First-principles data

compound & space group & system & method & remark & mean density of states in a window of roughly ±0.2 eV centred on E$_F$ [states/eV per atom] \\
\hline
WCrP2I2 & P-6m2, hexagonal & keeping the WMoP2I2 lattice & DFT-LDA & doubtful & 0.600 \\
NbSiC$_2$ & P3m1, trigonal & +1% (0001) biaxial strain & WC & - & 0.348 \\